Ba2CrO4 (P21/c), (001) surface, ending in Ba over O, pattern: 2 of 2 that end so, from the bulk band edges by r2SCAN+U -> electron affinity 0.4 eV
TlSbP2Se6 (P21, No. 4), point defect V_{Tl}, defect formation energy minimized over growth conditions by r2SCAN+rVV10 with HSE06 band edges (remark: further charges may be stable) -> formation energy with Fermi level in mid gap 0.05 eV
Cu2ZnSiSe2S2 (C2), F on S's site by DD-RSH-CAM -> transition level above valence band (+1/-1) 1.94 eV, transition level below conduction band (+1/-1) 0.68 eV
ZnCa5O6 (C2/m, No. 12), point defect Ni_{Zn}, defect formation energy minimized over growth conditions by r2SCAN with HSE06 band edges -> formation energy with Fermi level at valence band top (charge +2) -2.32 eV, formation energy with Fermi level at valence band top (charge +1) -1.21 eV, formation energy with Fermi level at valence band top (charge 0) 0.00 eV, formation energy with Fermi level at valence band top (charge -1) 4.25 eV, formation energy with Fermi level at valence band top (charge -2) 9.04 eV